Simulation summary

G0W0@ωB97X-D3(BJ)//ωB97X-D3(BJ) run on gaseous V(OH)3, name: trihydroxovanadium (remark: not checked against measurements) finished: binding energy of occupied level 1 (counted from the highest, with levels of like energy grouped) = 8.6 eV, binding energy of occupied level 2 (counted from the highest, with levels of like energy grouped) = 9.0 eV, binding energy of occupied level 3 (counted from the highest, with levels of like energy grouped) = 11.2 eV, binding energy of occupied level 4 (counted from the highest, with levels of like energy grouped) = 11.9 eV, binding energy of occupied level 5 (counted from the highest, with levels of like energy grouped) = 12.3 eV, binding energy of occupied level 6 (counted from the highest, with levels of like energy grouped) = 12.7 eV